{"formula": "Cr1 O6 Se1 Y1", "sg": "P-31c, trigonal", "xc": "r²SCAN+U", "energy above hull (E_hull) [meV per atom]": 39, "crystal density [g/cm3]": 5.09}
{"formula": "Ag1 Cd2 F9 Rb3", "sg": "P-3m1, trigonal", "xc": "DFT-r2SCAN", "g(EF) [per eV per atom]": 0.18}
{"formula": "Mg1 Pt4 Sc3", "sg": "P4/mmm, tetragonal", "xc": "DFT-r2SCAN", "main component Vzz of the EFG tensor at Mg [×10²¹ V/m²]": 0.07, "magnesium electric field gradient (EFG) asymmetry parameter": 0.00, "abs(CQ) for Mg [MHz]": 0.356, "max. NQR freq. (Mg) [MHz]": 0.107}
{"formula": "Nb4 Ru5 Zn1", "sg": "P4/mmm, tetragonal", "xc": "DFT-r2SCAN", "shortest Nb–Ru distance [Å]": 2.63, "shortest Ru–Zn distance [Å]": 2.69}